Simulation summary

In the lab, undoped CuAlTe2 (I-42d) shows a band gap of 2.06 eV (approximate). When Ag_{Al} in chalcopyrite CuAlTe2 (25% Ag substitution) is calculated with AK13, the calculated largest energy gap near the Fermi level is 1.677 eV and the calculated occupied-unoccupied gap is 0.000 eV.

When Ni6AuAg3In2 (P3m1) is calculated with DFT-r2SCAN, the calculated energy gap is 0.00 eV.

We ran SevenNet-l3i5 (machine-learned potential) on Fe_{Pd} (next to 8 Pd and 4 Ta) in TaPd6Te (P4/mmm) (1 of 24 replaced) and found that its energy of substitution is 0.57 eV.

We ran WC on ordered KIn0.5Ga0.5S2 (Pc) and found that its calculated energy gap is 2.38 eV.